compound, symmetry, system, method, result
Na2O, No. 225, -, HSE06, computed Eg^dir 3.55 eV
HfScI6, No. 162, -, r2SCAN+rVV10, maximum-to-median ratio of the three principal plasma frequencies 10.0
Th3C2As, No. 164, -, PBEsol, magnetic moment per atom 0.00 Bohr magnetons per atom
CuBe3, P63/mmc, -, linear response in r2SCAN, electron-phonon coupling strength 0.43
AgLu3SiSe7, No. 173, -, r2SCAN+rVV10, heat of formation -1.39 eV/atom
RuSc2PdTe2, No. 115, -, r2SCAN, electron DOS mass 0.78 m_e; smallest principal value of the conduction-band effective mass tensor 0.44 m_e; maximum directional electron effective mass 2.30 m_e; interband spacing to the next-higher band at the electron band edge 0.29 eV; hole density-of-states effective mass 0.93 m_e; smallest principal effective mass of holes 0.34 m_e
NbOCl2, No. 5, -, r2SCAN+rVV10, computed electronic band gap 1.10 eV
CuHS, No. 31, -, "r2SCAN+D4, averaged at 300 K", mean hole effective mass mh* 0.56 m_e
Be2Ir, No. 139, -, r2SCAN, heat of formation -0.57 eV/atom
ScCa2NaO4, No. 8, gap: G0W0, the Bethe-Salpeter equation (on r2SCAN's bands), S1 exciton binding energy (BSE) 0.819 eV; energy of the first bright exciton relative to the lowest singlet exciton 399 meV; ΔEST 23.9 meV
WGaCs3O6, No. 36, -, "r2SCAN, of the electrons alone, at long wavelengths", optical index n 1.678; refractive index anisotropy (Δn) 0.029
PbZnKRb, No. 11, -, r2SCAN+rVV10, V/N 37.2 Å³/atom